DFT results

When the reaction O-H* + TiCl4 → O-TiCl3* + HCl (first ligand exchange) on OH-covered a-InGaZnO₄ with 6.9 OH nm⁻² (1.16 nm² cell) is calculated with RPBE//r²SCAN+rVV10 (remark: not checked against measurements; one patch of a glass that a learned potential made; other bonds change too), the energy change on going from the separated reactants to the separated products is 0.23 eV, the E_rxn with the gaseous product still adsorbed, relative to the separated reactants is 0.73 eV and the energy needed to release the adsorbed product into the gas phase is -0.50 eV.
When Sc on Si's site in diamond cubic Si (Fd-3m) (charge 0, spin 1/2, about Cs symmetry, nucleus: Sc with 4 Si at 2.61 to 2.67 Å, part of the defect, 2.67 Å from the atom with the most spin) is calculated with PBEsol on HSE06 geometries (remark: not checked against measurements; sensitive to the k-mesh), the ⁴⁵Sc quadrupolar coupling constant CQ is -0.23 MHz.
We ran r²SCAN + transition-state theory with a kT/h prefactor on a threefold-coordinated Si atom (O_3≡Si•) near the interface of SiO₂ on Si(001) (model 3) (3.6 Å into the amorphous SiO2 from interface 2, total charge 0, reaction: Si• + H2 → Si-H + H) (remark: one path at one site in one model; the same calculation in HSE06 missed its lab check) and found that its order of magnitude, log10(k/s⁻¹), of the forward rate with zero-point vibrational energy correction at 125 °C is 8.6 and its order of magnitude, log10(k/s⁻¹), of the forward rate with zero-point vibrational energy correction at 400 °C is 10.6.
We ran optB86b-vdW on r²SCAN geometries on interstitial Au in TiSi2 (Fddd) (remark: not checked against measurements) and found that its dissolution energy of Au, referenced to bulk Au is 3.22 eV.